{"formula": "zinc- and hafnium-codoped wurtzite GaN, with 8.33% and 8.33% of cation sites occupied, respectively", "case": "(0001) film, εxx = εyy = -2%, single SQS cell (Ga₄₀Zn₄Hf₄N₄₈), lowest unconstrained switching pathway found, 48 f.u. switched", "xc": "DFT (r2SCAN)", "remark": "not checked against measurements", "switching barrier [meV per formula unit]": 108.7}
{"formula": "Mo segregated to the Σ11 (113)[11̄0] symmetric tilt GB in face-centred cubic Rh", "case": "substitutional solute on the Rh site, 8.35 atoms nm⁻²", "xc": "PBEsol + Landauer transport", "remark": "the same calculation in r2SCAN missed its lab check on pure metals' clean boundaries; the solute hardly binds there; the solute's site lies off the boundary plane; may not be converged", "specific resistance added to the clean boundary's [fΩ m²]": 0.288, "specific resistance [fΩ m²]": 0.489, "mean electron reflection probability [%]": 53.4, "Landauer conductance per area [×10¹⁵ S/m²]": 1.092}
{"formula": "the aqueous cleavage of the Cd-Te bond of Cd(OH)(H2O)2-TeH (a cluster model of CdTe) by HCl", "case": "3 further explicit waters, etchant at 1 mol/L, its parts already together, a path on which the metal first binds the new group", "xc": "r2SCAN-D4/SMD//B3LYP-D4", "remark": "this method missed its lab check; a structure keeps a stray imaginary mode; includes the metal's uptake of water; the metal may hold too few waters", "Gibbs energy of the reactant complex relative to the separated reactants (25 °C) [kJ/mol]": -69.3, "Gibbs energy of the first transition state relative to the separated reactants (Cd-Cl forms, 25 °C) [kJ/mol]": -59.1, "Gibbs energy of the intermediate relative to the separated reactants (with the bond whole and a new group other than water on the metal, 25 °C) [kJ/mol]": -84.3, "Gibbs energy of the second transition state relative to the separated reactants (Cd-Te breaks, 25 °C) [kJ/mol]": -24.5, "Gibbs energy of the product complex relative to the separated reactants (25 °C) [kJ/mol]": -37.6}
{"formula": "InGaZnO₄ (amorphous, quench rate = 270 K/ps)", "case": "O atom (neighbours Ga at 1.87 Å (which has 4 O), Ga at 2.02 Å (5 O), In at 2.27 Å (6 O); 5.47 Å from the defect) at an O vacancy holding one H (charge 0; as H on metal; the missing O was bonded to 2 In, 1 Ga and 1 Zn; nearest metals Ga at 1.8 Å, Zn at 2.0 Å, In at 2.3 Å, In at 3.6 Å and In at 3.7 Å)", "xc": "DFT (r2SCAN)", "remark": "not checked against measurements; a learned potential made the glass; this form is never the stable one in HSE06", "isotropic ¹⁷O hyperfine coupling [MHz]": -78.0, "principal ¹⁷O hyperfine value (smallest in size) [MHz]": -68.0, "principal ¹⁷O hyperfine value (middle in size) [MHz]": -68.0, "principal ¹⁷O hyperfine value (largest in size) [MHz]": -98.0}
{"formula": "bare Si(001) slab with the (2×1) reconstruction", "case": "band of the Si-H stretch of SiH bonded to three Si (one mode per cell) at the reacting site after the step SiH3Cl(g) → SiH2Cl* + H* (at neighbouring atoms of two dimers in one row (bare Si and bare Ge)), A_cell = 2.4 nm²", "xc": "r2SCAN+rVV10", "remark": "not checked against measurements; the product may have lower forms", "infrared intensity (per cell, field normal to the surface) [km/mol]": 12}
{"formula": "gas-phase proton-transfer reaction SiF₃I + HI → SiF₂I₂ + HF", "xc": "ωB97M-V//ωB97X-D3(BJ)", "remark": "this method missed its lab check on activation energies", "activation enthalpy at 298 K (from separated reactants, singlet path) [kJ/mol]": 175.0}
{"formula": "TaI₅ adsorbate on the aluminum-terminated (110) face of Al₃Ta already covered by 17.2 additional aluminum atoms per square nanometer", "case": "lateral cell area: 1.4 nm²", "xc": "RPBE//rev-vdW-DF2", "remark": "the same calculation in rev-vdW-DF2 missed its lab check on clean surfaces; the surface itself rearranges; an adsorbed state may be short-lived", "change in adsorption energy from the clean surface (positive if weaker) [eV]": 0.65}
{"formula": "HCHO* → HCO* + H* on Ru(0001) precovered with 1.3 cod nm⁻²", "case": "1.59 nm² cell, cod: 1,5-cyclooctadiene", "xc": "harmonic transition-state theory on r2SCAN+rVV10//rev-vdW-DF2", "remark": "the same calculation in rev-vdW-DF2 missed its lab check on clean surfaces' barriers; any barrier to entering the layer is left out", "log10 of the reaction probability per collision from the gas (300 °C, if the layer doesn't block it)": 0.0}
{"formula": "reaction AlH3(N(CH3)3)* → AlH3* + N(CH3)3* on Mo(110) precovered with 3.6 N(CH3)2 per nm²", "case": "lateral cell area: 1.12 nm²", "xc": "RPBE//rev-vdW-DF2", "remark": "the layer rearranges into a higher form than its reference, and a lower one may exist; no saddle, and the path may rise further", "energy of the proposed path's top relative to the gas-phase reactant [eV]": 0.23}
{"formula": "amorphous In-Zn oxide (In:Zn = 1:1)", "case": "O atom (bonded to 2 In and 2 Zn; 3.74 Å from the defect) at an O vacancy with one H 2.3 Å away (charge -1; as H on metal; the missing O was bonded to 1 In and 3 Zn; the metals nearest to the vacant site are In at 1.5 Å, Zn at 1.7 Å, Zn at 1.9 Å, Zn at 2.4 Å and Zn at 3.4 Å)", "xc": "DFT (r2SCAN)", "remark": "such values missed their lab check; a learned potential made the glass; it may ionize in a larger cell; metals trap two of the electrons, and in HSE06 such forms are almost never as stable as charge +1", "quadrupole coupling C_Q of ¹⁷O [MHz]": 3.55, "field-gradient asymmetry η": 0.48}
{"formula": "pyridine adsorbed on hydroxylated α-Al2O3(1-102), with 4.1 terminal OH and 4.1 bridging OH per nm²", "case": "molecularly adsorbed at 0.82 per nm²", "xc": "r2SCAN+rVV10", "deformation energy of the surface [eV]": 0.56, "deformation energy of the adsorbate [eV]": 0.03, "interaction energy of the deformed adsorbate and surface [eV]": -2.22, "nonlocal dispersion term of the adsorption energy [eV]": -0.38}
{"formula": "amorphous Ga-Zn mixed oxide with a molar Ga-to-Zn ratio of 1:2", "case": "Zn atom (with a share of the trapped electrons; neighbours O at 2.00, 2.18 and 2.19 Å; nearest metal Ga at 2.52 Å; 1.5 Å from the defect) at an O vacancy (charge 0; the missing O was bonded to 2 Ga and 1 Zn; nearest metals Zn at 1.5 Å, Ga at 1.9 Å, Ga at 2.4 Å, Zn at 3.2 Å and Zn at 3.4 Å)", "xc": "HSE06 on r2SCAN geometries", "remark": "such values missed their lab check; a learned potential made the glass", "quadrupole coupling C_Q of ⁶⁷Zn [MHz]": -29.5, "field-gradient asymmetry η": 0.10}
{"formula": "Ru₂Al₃", "sg": "#139", "case": "Pᵢ diffusion, highest saddle on the diffusion path lying in the (001) plane, nearest neighbours of P: 3 Al, 2 Ru, host Al displaced from lattice positions", "xc": "DFT (r2SCAN)", "vibrational energy ħω of P in the fixed host (lower of two modes across the path) [meV]": 58, "vibrational energy ħω of P in the fixed host (higher of two modes across the path) [meV]": 69}
{"formula": "GaN(0001), with NH2 on three in four of the top Ga atoms and NH3 on the rest", "case": "surface N atom (bonded to 3 H and Ga; donating 2 H bonds to N, donating an H bond to O; 0.1 Å below the adsorbate-free surface's top heavy atom) beside reacted HCOOH (split into CHO2 (with no bond to the surface) and H (on N)), coverage 0.95 per nm²", "xc": "r2SCAN on r2SCAN+rVV10 geometries", "remark": "the slab has an unscreened polarization field; other products may be lower", "Bader charge of N (ground state) [e]": -1.41, "Bader charge of N (with the core hole, counting its charge) [e]": -1.36}
{"formula": "non-crystalline Al₂O₃ on the (2̄01) plane of beta-phase Ga₂O₃", "case": "O atom (bonded to 1 H at 0.97 Å and 3 Ga at 1.92 to 2.21 Å; bonded to the added H; 5.8 Å into the β-Ga2O3 from the interface) at an O vacancy with added 2 H (charge +2; 2.4 Å into the β-Ga2O3 from the interface) in a stack", "xc": "PBEsol ΔSCF on HSE06 geometries", "remark": "atoms' shifts narrowly missed their lab check; one small model of the interface; the glass has partly ordered", "core-level O 1s binding-energy shift (relative to the mean line inside the β-Ga2O3 without the defect) [eV]": 2.46, "initial-state part of the O 1s shift (relative to the mean line inside the β-Ga2O3 without the defect) [eV]": 1.92, "final-state (screening) part of the O 1s shift (relative to the mean line inside the β-Ga2O3 without the defect) [eV]": 0.54}
{"formula": "amorphous In-Ga-Zn oxide (In:Ga:Zn = 1:2:1)", "case": "O atom (bonded to 1 In, 1 Ga and 1 Zn; 3.87 Å from the defect) at an O vacancy with one H 2.4 Å away (charge -1; as H on metal; the missing O was bonded to 3 Ga; the metals nearest to the vacant site are Ga at 1.4 Å, Zn at 2.0 Å, Ga at 2.3 Å, Zn at 3.0 Å and Ga at 3.2 Å)", "xc": "DFT (r2SCAN)", "remark": "such values missed their lab check; a learned potential made the glass; metals trap two of the electrons, and in HSE06 such forms are almost never as stable as charge +1", "quadrupole coupling C_Q of ¹⁷O [MHz]": 6.03, "field-gradient asymmetry η": 0.04}
{"formula": "Si vacancy near the interface of SiO₂ on the polar faces of 4H-SiC (model 4)", "case": "6.4 Å deep in 4H-SiC from interface 2, SiO₂ on the (0001̄) C face, 4-fold C-coordinated site", "xc": "HISS", "remark": "one site in one model; the defect moves or rebonds away from this site; the same calculation in HSE06 missed its lab check", "transition level above valence band of 4H-SiC (+2/+1) [eV]": 1.40}
{"formula": "Mg_3/NH-TiN(111) (full NH layer on the next N sites)", "case": "before reaction with the surface", "xc": "r2SCAN+rVV10", "remark": "this method missed its lab check; an idealized termination", "energy of the heaped or upright form less the flat-lying form [eV]": 0.75}
{"formula": "diamond-cubic Ge", "sg": "#227", "case": "complex of tin on a lattice site and phosphorus on a lattice site (SnGe–PGe), at the measured lattice, charge +1, atom: P with 3 Ge at 2.41 Å and 1 Sn at 2.56 Å, part of the defect", "xc": "r2SCAN ΔSCF", "remark": "such values missed their lab check, which had only other elements; one k-point can split like atoms by about 0.3 eV", "core-level P 2p binding-energy shift (relative to P on Ge's site at charge +1) [eV]": -0.15, "initial-state part of the P 2p shift (relative to P on Ge's site at charge +1) [eV]": -0.16, "final-state (screening) part of the P 2p shift (relative to P on Ge's site at charge +1) [eV]": 0.01}
{"formula": "amorphous Ga-Zn mixed oxide with a molar Ga-to-Zn ratio of 2:1", "case": "O atom (of those within 4 Å) whose 1s level changes most at interstitial H (charge -1)", "xc": "r2SCAN ΔSCF", "remark": "not checked against measurements; a learned potential made the glass; some sites include a lasting rearrangement of the glass; most sites probably have a lower form", "scatter (1σ) of the core-level O 1s binding-energy shift (over 32 sites) [eV]": 0.43}
{"formula": "rutile SnO₂", "case": "nitrogen substitutional on oxygen (NO), spin magnetic moments of 2 and 1 μB in charge states +3 and +2, respectively", "xc": "DFT (r2SCAN)", "remark": "it has rearranged away from the named sites; one charge is never the lowest (negative U); one charge would lose its carrier to a band; from an extrapolated curve; such barriers missed their lab check, and real ones can be far lower", "classical capture barrier from the configuration-coordinate curves (electron capture at charge +3) [eV]": 0.04, "Marcus capture barrier (electron capture at charge +3) [eV]": 0.05, "Marcus capture barrier (hole capture at charge +2) [eV]": 0.41}
{"formula": "α-cristobalite SiO2(101) with 4.9 single silanols per nm²", "case": "reaction O-AlMeCl* + H2O → O-AlMe(OH)* + HCl (co-reactant's ligand exchange; following O-H* + AlMe2Cl → O-AlMeCl* + CH4; the grafted Al is bonded to one O and one OH of the surface), 1.63 nm² cell", "xc": "RPBE//r2SCAN+rVV10", "remark": "not checked against measurements; includes a rearrangement of the surface", "adsorption energy before reaction (negative if bound) [eV]": -0.82}
{"formula": "hydrogen interstitial defect in a-In-Ti-O, In/Ti = 5/1", "case": "independent structural model 5 with 155 atoms", "xc": "HSE06 (relaxed in HSE06)", "remark": "a learned potential made the glass; the activation energy is too high, to judge by measurements on In-Ga-Zn oxides", "long-range migration barrier from the deepest site (charge +1) [eV]": 1.29}
{"formula": "tantalum substituting for copper at the coincidence interface between Al-terminated θ-CuAl₂(001) and O-terminated α-quartz SiO₂(0001)", "case": "Γ = 1/1.08 atoms/nm², 3:5 interface supercell, twisted by 15°, SiO₂ lattice strained 3.5% and -0.4%", "xc": "RPBE", "remark": "the same calculation in r2SCAN missed its lab check; an idealized interface, with no sites tried inside the SiO2; the partner has distorted; may depend strongly on the coverage; the conductor would break within itself first; the fracture surfaces are metastable; the bare oxygen-rich face may have a lower form", "Rice-Wang change in the work of separation per solute atom (negative if embrittling) (solute on the CuAl2 fracture surface) [eV]": 0.17}